{"formula": "O vacancy near the interface of amorphous Al₂O₃ on bixbyite In₂O₃(001)", "case": "0.1 Å into the bixbyite In2O3 from interface 2, at a site bonded to 1 Al + 2 In", "xc": "HISS", "remark": "one site in one model; a metastable level in HSE06; the same calculation in HSE06 missed its lab check", "(+1/0) charge-transition level measured from the valence-band top of bixbyite In₂O₃ [eV]": 2.93}